Computed values

Crystal	Space group	System	Theory	Result	lab value
intermetallic Sc5In7Sn8	P4/m, no. 83	-	DFT-r2SCAN	density 6.95 g/cm³; energy above competing phases 72 meV/atom; cohesive energy 3.45 eV/atom; states at Fermi level 0.45 per eV per atom	-
Ba4Fe4MoO32S7	P1, no. 1	-	r2SCAN+U	density 3.97 g/cm³	-
tungsten nickel boride (WNiB)	Cmcm, no. 63	ISPIN = 1	DFT-r2SCAN	density 13.49 g/cm³; cohesive energy 6.55 eV/atom; states at Fermi level 0.487 per eV per atom	-
Y2Sc2O6H2Se	P63/mmc, no. 194	-	vdW-DF-cx	density 4.55 g/cm³; energy above competing phases 64 meV/atom	-
Zr2Sc2KC3Cl2	R-3m, no. 166	-	r2SCAN+rVV10	density 4.31 g/cm³; energy above competing phases 55 meV/atom; cohesive energy 6.10 eV/atom; states at Fermi level 0.15 per eV per atom	-
lanthanum gold oxide (LaAu3O6)	P-3m1, no. 164	-	DFT-r2SCAN	density 8.99 g/cm³; energy above competing phases 8 meV/atom; cohesive energy 4.25 eV/atom	-
Y5Ge4Se14	P1	-	r2SCAN+rVV10	density 5.47 g/cm³; energy above competing phases 40 meV/atom; cohesive energy 4.58 eV/atom	-
strontium calcium selenide (Sr3CaSe4)	Cmmm, no. 65	-	r2SCAN+rVV10	density 4.39 g/cm³; energy above competing phases 12 meV/atom; cohesive energy 4.71 eV/atom	-
TiPtGa	P63/mmc	-	DFT-r2SCAN	density 11.33 g/cm³; energy above competing phases 17 meV/atom; cohesive energy 5.29 eV/atom; states at Fermi level 0.43 per eV per atom	-
TaNF2	Pnma, no. 62	-	r2SCAN+rVV10	density 7.55 g/cm³; energy above competing phases 88 meV/atom; cohesive energy 6.26 eV/atom	-
samarium cobalt germanide (SmCoGe2)	Cmcm, no. 63	-	DFT-r2SCAN	density 8.17 g/cm³	-
Ca3PoO6	R-3, no. 148	-	DFT-r2SCAN	density 4.74 g/cm³; energy above competing phases -76 meV/atom; cohesive energy 4.93 eV/atom	-
AlB2-type Zn2Sc	-	-	DFT-r2SCAN	density 5.69 g/cm³; energy above competing phases -32 meV/atom; cohesive energy 2.73 eV/atom; states at Fermi level 0.55 per eV per atom	-
InSe	P-3m1	-	DFT-r2SCAN	density 5.22 g/cm³; energy above competing phases -56 meV/atom; cohesive energy 3.14 eV/atom	InSe (phase not stated): density 5.55 g/cm³
NaGe2N3	Cmc21, no. 36	-	DFT-r2SCAN	density 4.78 g/cm³; energy above competing phases -124 meV/atom; cohesive energy 4.21 eV/atom	-
lanthanum aluminum iridium oxide (La2AlIrO6)	P21/c, no. 14	-	DFT-PBEsol	density 8.46 g/cm³; energy above competing phases 72 meV/atom	-
titanium vanadium oxide (TiVO4)	P2/m, no. 10	-	r2SCAN+U	density 3.99 g/cm³; energy above competing phases 27 meV/atom	-
copper gallium oxide (CuGaO2)	P-4m2, no. 115	-	DFT-r2SCAN	density 5.86 g/cm³; energy above competing phases 194 meV/atom; cohesive energy 4.42 eV/atom	CuGaO2 (R-3m): density 6.034 g/cm³ (X-ray)
molybdenum carbide (Mo3C2)	Cmcm, no. 63	-	DFT-r2SCAN	density 9.15 g/cm³; energy above competing phases 117 meV/atom; cohesive energy 6.44 eV/atom; states at Fermi level 0.38 per eV per atom	-
Sr3Mg4ON4	R-3m	-	DFT-r2SCAN	density 4.04 g/cm³; energy above competing phases 0 meV/atom; cohesive energy 4.07 eV/atom	-
Na4B3C21	Amm2	-	DFT-r2SCAN	density 2.08 g/cm³; energy above competing phases 7 meV/atom; cohesive energy 6.63 eV/atom; states at Fermi level 0.09 per eV per atom	-
Ta3FeCo8	C2/m	-	DFT-r2SCAN	density 12.37 g/cm³; cohesive energy 5.59 eV/atom; states at Fermi level 0.695 per eV per atom	-
titanium zinc aluminum arsenide (TiZnAl17As19)	P1, no. 1	-	r2SCAN+rVV10	density 3.83 g/cm³; energy above competing phases 39 meV/atom; cohesive energy 3.95 eV/atom	-
MgZnAs2	C2/m	-	r2SCAN+rVV10	density 5.01 g/cm³; energy above competing phases 121 meV/atom; cohesive energy 2.74 eV/atom; states at Fermi level 0.07 per eV per atom	-